Calculated properties

crystal; system; theory; remark; result
InGaZnO4 in the amorphous state; "O atom (bonded to 1 In and 3 Zn; 3.17 Å from the defect) at interstitial H (charge -1; as H on metal; nearest metals Zn at 1.7 Å, Zn at 1.7 Å, Ga at 2.8 Å, Zn at 3.4 Å and Ga at 3.5 Å)"; r2SCAN; "such values missed their lab check; a learned potential made the glass; usually not the lowest form at this charge; includes a lasting rearrangement of the glass"; "electric quadrupole coupling constant C_Q of the O-17 nucleus 1.63 MHz; electric field gradient asymmetry parameter 0.62"
a-InGaZnO (In:Ga:Zn = 1:3:6); "O atom (bonded to 1 In, 1 Ga and 1 Zn; 2.93 Å from the defect) at an O vacancy holding one H (charge +1; as H on metal; the missing O was bonded to 2 Ga and 2 Zn; nearest metals Ga at 1.9 Å, Zn at 2.1 Å, Zn at 2.5 Å, Ga at 3.0 Å and Zn at 3.1 Å)"; r2SCAN; "such values missed their lab check; a learned potential made the glass"; "electric quadrupole coupling constant C_Q of the O-17 nucleus 4.59 MHz; electric field gradient asymmetry parameter 0.84"
Br⁺ fragment ion production via e⁻ + PFBr2 → PFBr + Br⁺ + 2e⁻ in the gas phase; -; ωB97M-V//ωB97X-D3(BJ); not checked against measurements; thermochemical threshold Eth(0 K) 14.45 eV
Ru monomer at an A step (square microfacet) on Ru(0001), with In at every third edge site; -; r²SCAN+rVV10; "this method missed its lab check on barriers; the adatom is metastable, as it's lower once it enters or rearranges the surface; the slab's magnetism may be an artefact; the added element's arrangement is assumed"; "upper-terrace diffusion barrier (hopping) 0.623 eV; Ea for hopping along the step foot 1.312 eV; hopping barrier for interlayer transport down the step, measured from the upper-edge site 0.816 eV; Ehrlich–Schwöbel barrier via hopping (saddle-point energy at the step minus that on the terrace) 0.478 eV"
a-InGaZnO (In:Ga:Zn = 1:4:1); "Ga atom (bonded to 4 O; 3.77 Å from the defect) (the higher in coupling of 2 such) at an O vacancy holding one H (charge -1; as H on metal; the missing O was bonded to 1 In and 2 Ga; nearest metals Ga at 1.4 Å, In at 1.9 Å, Ga at 2.1 Å, In at 3.4 Å and Ga at 3.5 Å)"; HSE06 on r²SCAN geometries; "such values missed their lab check; a learned potential made the glass; metals trap two of the electrons, and in HSE06 such forms are almost never as stable as charge +1"; C_Q(⁷¹Ga) 26.6 MHz
a free-standing (001) film of 6 cation layers cut from tetragonal (P42/nmc) HfO2; indexed on a 3.6 × 3.6 × 5.2 Å cell, with 1 NH3 taken up on each face per 25 Å² cell; r²SCAN+rVV10; "not checked against measurements; the film left that phase as it relaxed, and what it became depends on the search"; "effective coordination number (ECN) in cation layer 1 from the surface, top and bottom averaged 6.1; effective coordination number (ECN) in cation layer 2 from the surface, top and bottom averaged 6.6; effective coordination number (ECN) in cation layer 3 from the surface, top and bottom averaged 6.7"
transition state of the gas-phase reaction Ru(C2H5)Cp(CO) + HOSiH2OSiH2OH → RuH(OSiH2OSiH2OH)(C2H5)Cp(CO); "singlet path; second reactant: a molecular model of a pair of neighbouring silanols; surface modeled: silica"; ωB97X-D3(BJ); -; "H-O distance (breaking bond) 1.40 Å; H–O Mayer BO (bond being broken) 0.25; bond-forming Ru···H distance 1.61 Å; forming-bond Ru-H Mayer BO 0.61; bond-forming Ru···O distance 2.15 Å; forming-bond Ru-O Mayer BO 0.36"
Si0.5Ge0.5(100)(2×1) with one H at each end of every dimer, after taking up 3.3 × 10¹⁴ HF/cm²; recoil ejection of SiF3 from the surface, surface-normal impulse toward the vacuum on all of SiF3, linked to the slab by 1 Si–Ge bond, its Si located 1.40 Å below the uppermost atom, 1.22 nm² cell at 0 K; r2SCAN; Bader's method divides the host's own bonds unreliably; "pre-recoil Bader charge QB of the Si that receives the kick 2.45 e; average QTAIM charge of the Ge atoms directly bonded to it before the impulse 0.21 e"
gas-phase dissociative electron attachment e⁻ + GeMe3(NEt2) → GeMe3⁻ + NEt2; -; r²SCAN-D4//ωB97X-D3(BJ); not checked against measurements; thermochemical threshold Eth(0 K) 1.74 eV
wurtzite Ga0.75Sc0.25N with charge-compensating vacancies on 2.08% of cation sites and 2.08% of N sites; cell relaxed to zero stress, single Ga35Sc12N47 SQS, all units switched together via the layered hexagonal phase; HSE06 on r²SCAN+rVV10 geometries; -; calculated bandgap (at the transition state) 1.71 eV
lutetium-doped HfO2 in the polar Pca2_1 phase, Lu on 18.8% of cation sites with compensating V_O on 4.69% of O sites; at zero stress, single quasirandom Hf26Lu6O61 supercell without domain walls, tensor axes: 1 long axis, 3 along P (P = 0 in fluorite); r²SCAN+rVV10; "not checked against measurements; the polar phase is strongly distorted; a more distorted form of the stress-free polar phase is lower"; "C11 328 GPa; C22 418 GPa; C33 407 GPa; C23 138 GPa; C13 101 GPa; C12 135 GPa"
gaseous SnMe3(vinyl)⁺; doublet, cation of: trimethyl(vinyl)tin; ωB97X-D3(BJ); -; "net atomic charge of tin in the Hirshfeld scheme 0.66 e; least positive Hirshfeld charge on one methyl ligand 0.01 e; highest Hirshfeld charge on any one methyl ligand 0.27 e; Hirshfeld partial charge on the CH=CH2 group 0.05 e; Hirshfeld spin population on the Sn atom 0.14; lowest spin population on any one methyl ligand from Hirshfeld analysis 0.03"